gamma-MgH2 by r²SCAN with independent particles and HSE06's gap, at 589 nm => birefringence Δn at 589 nm for a photon energy below the direct gap 0.019, refractive index at 589 nm (for photon energies below the direct gap) 1.92